InGa$_{5}$P$_{5}$As (Cm), neutral As self-interstitial, 36-atom supercell, elemental reference states
functional: r²SCAN
defect formation energy: 3.4 eV

ScZrP2 (R-3m), neutral Zr vacancy, 52-atom cell, from the pure elements
functional: HSE06
remark: doubtful: it includes the strain energy of another functional's geometry
defect formation energy: 4.1 eV

WMo$_{5}$N$_{3}$ (P3m1), neutral vacancy on the N sublattice (site 1 of 3), 36-atom supercell, elemental reference states
functional: MACE-MPA-0 (machine-learned potential)
defect formation energy: 1.1 eV

CuMn$_{2}$Ge$_{2}$ (Pmma), neutral Cu self-interstitial, 30-atom supercell, elemental reference states
functional: r²SCAN
defect formation energy: 0.2 eV

Zr3IrRhNiAl3 (P3), neutral Zr-on-Al antisite, 27-atom cell, from the pure elements
functional: r2SCAN+SOC
remark: doubtful: it includes the strain energy of another functional's geometry
defect formation energy: 1.5 eV

Ta$_{2}$V$_{2}$CN$_{3}$ (P3m1), neutral H at an interstitial site, 32-atom supercell, elemental reference states
functional: r²SCAN
defect formation energy: -0.3 eV

Al2B5N7 (Cm), neutral B vacancy (site 2 of 3), 42-atom cell, from the pure elements
functional: LDA
remark: doubtful: it includes the strain energy of another functional's geometry
defect formation energy: 8.4 eV

ScAu$_{2}$Al (Fm-3m), neutral Al-on-Sc antisite, 32-atom supercell, elemental reference states
functional: r2SCAN+D3(BJ)
defect formation energy: 2.1 eV

WMo3C4 (Pmn21), neutral Mo vacancy (site 3 of 3), 32-atom cell, from the pure elements
functional: PBEsol
defect formation energy: 6.2 eV

La$_{2}$Pd$_{4}$GeAs$_{3}$ (P-4m2), neutral As self-interstitial, 30-atom supercell, elemental reference states
functional: r²SCAN
defect formation energy: 2.4 eV

RhSi2 (Cmce), neutral Si interstitial, 48-atom cell, Si-rich
functional: r2SCAN+D3(BJ)
remark: doubtful
defect formation energy: 2.1 eV

Sc$_{6}$AlSn (P4/mmm), neutral Al-on-Sn antisite, 32-atom supercell, elemental reference states
functional: r2SCAN+SOC
remark: doubtful: it includes the strain energy of another functional's geometry
defect formation energy: 0.7 eV